First-principles data

[r2SCAN+rVV10] monoclinic TlRhCl₆ (C2, #5): Tl 6s orbital occupancy per atom = 1.1, normalized first moment of the occupied Tl 6s projected density of states about the VBM = -6.08 eV, Tl 6p orbital occupancy per atom = 1.3, Rh 4d orbital occupancy per atom = 7.6, normalized first moment of the occupied Rh 4d projected density of states about the VBM = -2.26 eV, Cl 3p orbital occupancy per atom = 5.3
[r2SCAN] triclinic C₂₈H₂₉NO₅ (P1, #1): r2SCAN gap without SOC = 3.45 eV